Calculated properties

orthorhombic Li$_2$CoO$_2$ (space group Ibca), element: Li by r2SCAN+U → average binding energy of lithium to the host lattice 3.34 eV, average potential vs. Li metal for complete Li removal 3.34 V, Li-induced volumetric strain with respect to the empty framework 6.0 %, energy above the convex hull of competing phases for the host emptied of all lithium 379 meV per atom, gravimetric energy density as a cathode for Li-ion batteries 1708 Wh/kg
triclinic Li$_2$NiP$_4$O$_{12}$ (space group P-1), element: Li by HSE06 hybrid DFT → average binding energy of lithium to the host lattice 5.90 eV, average potential vs. Li metal for complete Li removal 5.90 V, Li-induced volumetric strain with respect to the empty framework 12.7 %, energy above the convex hull of competing phases for the host emptied of all lithium 141 meV per atom, theoretical E$_g$ (Li fully extracted) 2.58 eV
orthorhombic LiMgZnCoMn$_2$O$_8$ (space group P2$_1$2$_1$2$_1$), element: Li by r2SCAN+U → average binding energy of lithium to the host lattice 4.93 eV, average potential vs. Li metal for complete Li removal 4.93 V, Li-induced volumetric strain with respect to the empty framework -0.3 %, energy above the convex hull of competing phases for the host emptied of all lithium 72 meV per atom, maximum lattice strain upon complete lithium deintercalation 0.5 %
Li9Fe6V(PO4)8 (space group Pm), element: Li by r2SCAN+U → average binding energy of lithium to the host lattice 3.88 eV, average potential vs. Li metal for complete Li removal 3.88 V, Li-induced volumetric strain with respect to the empty framework 5.4 %, energy above the convex hull of competing phases for the host emptied of all lithium 72 meV per atom, gravimetric energy density as a cathode for Li-ion batteries 775 Wh/kg